## M-phase (P21/c) ZrO2 (001) film with 6 layers of metal ions and vacuum on both sides, each surface carrying 3 added H2O per 27 Å²
r2SCAN+rVV10 results
remark: not checked against measurements
change from the bulk in the spacing between cation layers 1 and 2 (counted from the surface, mean of both faces): -1.5 %
change from the bulk in the spacing between cation layers 2 and 3 (counted from the surface, mean of both faces): -1.1 %
change from the bulk in the spacing between cation layers 3 and 4 (counted from the surface, mean of both faces): -0.6 %

## free-standing (001) slab of polar orthorhombic (Pca21) Hf0.5Zr0.5O2 with 8 cation layers, polar axis along c, alternating Hf and Zr planes, clean surfaces labeled by the as-cut polarization
r2SCAN+rVV10 results
remark: this method missed its lab check; the film left that phase as it relaxed, and what it became depends on the search
change from the bulk in the spacing between cation layers 1 and 2 (counted from the polarization's positive face): 4.9 %
change from the bulk in the spacing between cation layers 3 and 4 (counted from the polarization's positive face): 3.8 %
change from the bulk in the spacing between cation layers 4 and 5 (counted from the polarization's positive face): 3.1 %
change from the bulk in the spacing between cation layers 5 and 6 (counted from the polarization's positive face): 3.8 %

## free-standing (001) slab of polar orthorhombic (Pca21) HfO2 with 6 cation layers, polar axis along c, under -3% biaxial strain, clean surfaces labeled by the as-cut polarization
r2SCAN+rVV10 results
remark: this method missed its lab check; the film left that phase as it relaxed, and what it became depends on the search
change from the bulk in the spacing between cation layers 1 and 2 (counted from the polarization's positive face): 5.5 %
change from the bulk in the spacing between cation layers 2 and 3 (counted from the polarization's positive face): 5.0 %
change from the bulk in the spacing between cation layers 3 and 4 (counted from the polarization's positive face): 4.7 %
change from the bulk in the spacing between cation layers 4 and 5 (counted from the polarization's positive face): 5.0 %
change from the bulk in the spacing between cation layers 5 and 6 (counted from the polarization's positive face): 5.5 %

## a free-standing (111) film of 4 cation layers cut from brookite (Pbca) TiO2, indexed on a 9.2 × 5.4 × 5.1 Å cell, with 7 H2O taken up on each face per 74 Å² cell
r2SCAN+rVV10 results
remark: not checked against measurements
change from the bulk in the spacing between cation layers 1 and 2 (counted from the surface, mean of both faces): 0.4 %
change from the bulk in the spacing between cation layers 2 and 3 (counted from the surface, mean of both faces): -0.2 %